Calculated properties

With rev-vdW-DF2, we obtain for the loss of one H atom from adsorbed SiH3F to the Ir(211) surface, leaving SiH2F* and H* (remark: this method missed its lab check; it probably has a faster way to split; no saddle was found on the path) a maximum energy along the proposed reaction path, relative to the adsorbed reactant of 0.01 eV and a maximum energy along the proposed reaction path, relative to the gas-phase reactant of -0.32 eV.

With RPBE//rev-vdW-DF2, we obtain for iodine abstraction from adsorbed Al(N(CH3)2)2I by the aluminum/scandium-terminated (111) face of Al3Sc to leave Al(N(CH3)2)2 and I on the surface (remark: no saddle, as the path falls straight to the products; the top lies below the separated reactants or products) a maximum energy along the proposed reaction path, relative to the adsorbed reactant of -0.10 eV and a maximum energy along the proposed reaction path, relative to the gas-phase reactant of -0.68 eV.

Calculations on the surface reaction SiFI3* → SiFI2* + I* on the Si-terminated IrSi(011) surface (axes b < a < c) with rev-vdW-DF2 (remark: this method missed its lab check; no saddle, as the path falls straight to the products; the top lies below the separated reactants or products) yield a maximum energy along the proposed reaction path, relative to the adsorbed reactant of -0.06 eV and a maximum energy along the proposed reaction path, relative to the gas-phase reactant of -0.88 eV.

Calculations on the reaction O2* → 2 O* on Ru/Si-terminated CsCl-type RuSi(110) with RPBE//rev-vdW-DF2 (remark: it probably has a faster way to split; no saddle was found on the path) yield a maximum energy along the proposed reaction path, relative to the adsorbed reactant of 0.00 eV and a maximum energy along the proposed reaction path, relative to the gas-phase reactant of -0.77 eV.

Calculations on W(CH3)2* dissociation to W(CH3)* + CH3* on Si-terminated WSi2(112) (tetragonal phase) with r²SCAN+rVV10//rev-vdW-DF2 (remark: the same calculation in rev-vdW-DF2 missed its lab check; no saddle, as the path falls straight to the products) yield a maximum energy along the proposed reaction path, relative to the adsorbed reactant of 0.00 eV.

Calculations on Ti(HI)NI3* dissociation into TiNI3* and HI* on the N/Ti-terminated TiN(100) surface with RPBE//rev-vdW-DF2 (remark: no saddle was found on the path; the top lies below the separated reactants or products) yield a maximum energy along the proposed reaction path, relative to the adsorbed reactant of -0.09 eV.

Calculations on *Al(CH3CH(CH2)CH3)3Cl → *Al(CH3CH(CH2)CH3)3 + *Cl over θ-CuAl2(001) (Al-terminated) with r²SCAN+rVV10//rev-vdW-DF2 (remark: the same calculation in rev-vdW-DF2 missed its lab check; no saddle was found on the path) yield a maximum energy along the proposed reaction path, relative to the adsorbed reactant of 0.51 eV.

With rev-vdW-DF2, we obtain for the reaction Ru(cyclo[C(C(CH3)2)CHCHC(CH3)CHCH])(chd)* → Ru(chd)* + cyclo[C(C(CH3)2)CHCHC(CH3)CHCH]* on Ru(0001) (chd: 1,3-cyclohexadiene) (remark: this method missed its lab check; a bond is so stretched that an adsorbate may be little more than its pieces; the path may not begin at the reactant's pose; no saddle was found on the path) a maximum energy along the proposed reaction path, relative to the adsorbed reactant of 0.00 eV.

Calculations on RuCl2(CO)3* → RuCl(CO)3* + Cl* on the Al-terminated RuAl(100) surface with RPBE//rev-vdW-DF2 (remark: it probably has a faster way to split; no saddle, as the path falls straight to the products) yield a maximum energy along the proposed reaction path, relative to the adsorbed reactant of 0.21 eV and a maximum energy along the proposed reaction path, relative to the gas-phase reactant of -3.02 eV.

Calculations on the transfer of SiH from adsorbed cyclo[C(CH2CH3)(SiH)CHCHCHCH] to the Si-terminated (111) face of NiSi2 to leave an adsorbed EtCp ligand with RPBE//rev-vdW-DF2 (remark: no saddle, as the path falls straight to the products) yield a maximum energy along the proposed reaction path, relative to the adsorbed reactant of 0.29 eV.

With r²SCAN+rVV10//rev-vdW-DF2, we obtain for the reaction Ni(CO)4* → Ni(CO)3* + CO* on Al/Ni-terminated NiAl(110) precovered with 2.1 C2H5 per nm² (surface cell area 0.94 nm²) (remark: the same calculation in rev-vdW-DF2 missed its lab check on clean surfaces' barriers; an adsorbed state may be short-lived; no saddle was found on the path) a maximum energy along the proposed reaction path, relative to the adsorbed reactant of 0.01 eV.

Calculations on the reaction CHCHCCCH* → CHCHC* + CHC* on Ni/Si-terminated NiSi(111) with optB88-vdW//rev-vdW-DF2 (remark: the same calculation in rev-vdW-DF2 missed its lab check; no saddle was found on the path) yield a maximum energy along the proposed reaction path, relative to the adsorbed reactant of 1.71 eV.

With RPBE//rev-vdW-DF2, we obtain for the loss of one O atom from adsorbed WOCl2 to the W(110) surface, leaving WCl2* and O* (remark: no saddle, as the path falls straight to the products) a maximum energy along the proposed reaction path, relative to the adsorbed reactant of 0.48 eV.

With rev-vdW-DF2, we obtain for the reaction Al(CH3CH(CH2)CH3)2(CH3CH(CH3)O)* → Al(CH3CH(CH2)CH3)(CH3CH(CH3)O)* + CH3CH(CH2)CH3* on Al-terminated Al3Ti(110) (remark: this method missed its lab check; no saddle, as the path falls straight to the products) a maximum energy along the proposed reaction path, relative to the adsorbed reactant of 0.00 eV and a maximum energy along the proposed reaction path, relative to the gas-phase reactant of -1.99 eV.

Calculations on the reaction Ti(CH3CH(CH3)O)3* → Ti(CH3CH(CH3)O)2* + CH3CH(CH3)O* on Si-terminated C54-TiSi2(111) with RPBE//rev-vdW-DF2 (remark: no saddle was found on the path) yield a maximum energy along the proposed reaction path, relative to the adsorbed reactant of 1.28 eV.

Calculations on SiHBr3* → SiBr3* + H* on the Si-terminated NbSi2(10-12) surface with rev-vdW-DF2 (remark: this method missed its lab check; no saddle was found on the path) yield a maximum energy along the proposed reaction path, relative to the adsorbed reactant of 0.00 eV and a maximum energy along the proposed reaction path, relative to the gas-phase reactant of -0.47 eV.

With rev-vdW-DF2, we obtain for the reaction Rh(CH2CHCH2)* → Rh* + CH2CHCH2* on Si-terminated MnP-type RhSi(011) (axes b < a < c) (remark: this method missed its lab check; no saddle was found on the path) a maximum energy along the proposed reaction path, relative to the adsorbed reactant of 1.04 eV.

With rev-vdW-DF2, we obtain for the reaction Al(CH3)2* → Al(CH3)* + CH3* on Mo(110) (remark: this method missed its lab check; no saddle, as the path falls straight to the products; the top lies below the separated reactants or products) a maximum energy along the proposed reaction path, relative to the adsorbed reactant of -0.04 eV.

Calculations on Co(cyclo[CCHCHCHCH])* dissociation on Si-terminated CoSi2(111) (forming Co* + cyclo[CCHCHCHCH]*) with optB88-vdW//rev-vdW-DF2 (remark: the same calculation in rev-vdW-DF2 missed its lab check; no saddle was found on the path) yield a maximum energy along the proposed reaction path, relative to the adsorbed reactant of 0.89 eV.

With rev-vdW-DF2, we obtain for Cl loss from MoCl3* to give MoCl2* and Cl* on the Si-terminated (10-11) facet of hexagonal-phase MoSi2 (remark: this method missed its lab check; the surface itself rearranges; no saddle, as the path falls straight to the products) a maximum energy along the proposed reaction path, relative to the adsorbed reactant of 0.29 eV.

Calculations on SiH3N(CH3)2* → SiH2N(CH3)2* + H* on the Si-terminated Mo5Si3(110) surface with r²SCAN+rVV10//rev-vdW-DF2 (remark: the same calculation in rev-vdW-DF2 missed its lab check; no saddle was found on the path) yield a maximum energy along the proposed reaction path, relative to the adsorbed reactant of 0.00 eV and a maximum energy along the proposed reaction path, relative to the gas-phase reactant of -1.64 eV.

With rev-vdW-DF2, we obtain for the reaction RhCl(CO)2* → Rh(CO)2* + Cl* on Rh(111) precovered with 6.0 Cl per nm² (1.01 nm² cell) (remark: this method missed its lab check on clean surfaces' barriers; an adsorbed state may be short-lived; no saddle, and the path may rise further) a maximum energy along the proposed reaction path, relative to the adsorbed reactant of 2.16 eV.

With optB88-vdW//rev-vdW-DF2, we obtain for the reaction Mo((CH3)3CNH)N* → MoN* + (CH3)3CNH* on Mo/N-terminated β-Mo2N(001) (remark: the same calculation in rev-vdW-DF2 missed its lab check; no saddle, as the path falls straight to the products) a maximum energy along the proposed reaction path, relative to the adsorbed reactant of 0.91 eV.

Calculations on Co(CO)_ads → Co_ads + CO_ads on Co/Si-terminated CoSi(100) with optB88-vdW//rev-vdW-DF2 (remark: the same calculation in rev-vdW-DF2 missed its lab check; no saddle, as the path falls straight to the products) yield a maximum energy along the proposed reaction path, relative to the adsorbed reactant of 0.39 eV.